Calculated properties

When C trapped at a vacancy of N in Ti2AlN [P63/mmc] (C next to 6 Ti) is calculated with DFT-r2SCAN, the vibrational energy ħω of C in the fixed host (lowest of three modes) is 71 meV, the vibrational energy ħω of C in the fixed host (middle of three modes) is 83 meV and the vibrational energy ħω of C in the fixed host (highest of three modes) is 83 meV.

When C at a vacancy trap on the N sublattice of Ta₄N₅ [No. 87] (the lowest of the inequivalent N sites, C next to 5 Ta) is calculated with DFT-r2SCAN, the vibrational energy ħω of C in the fixed host (lowest of three modes) is 61 meV, the vibrational energy ħω of C in the fixed host (middle of three modes) is 92 meV and the vibrational energy ħω of C in the fixed host (highest of three modes) is 99 meV.

When C hopping between interstitial positions in rhodium monosilicide [No. 62] (at the highest saddle for diffusion along [100], C next to 3 Rh and 2 Si) is calculated with DFT-r2SCAN, the vibrational energy ħω of C in the fixed host (lower of two modes across the path) is 55 meV and the vibrational energy ħω of C in the fixed host (higher of two modes across the path) is 91 meV.

When C at a vacancy trap on the B sublattice of zirconium boride [No. 191] (C next to 3 B) is calculated with DFT-r2SCAN, the vibrational energy ħω of C in the fixed host (lowest of three modes) is 59 meV, the vibrational energy ħω of C in the fixed host (middle of three modes) is 68 meV and the vibrational energy ħω of C in the fixed host (highest of three modes) is 68 meV.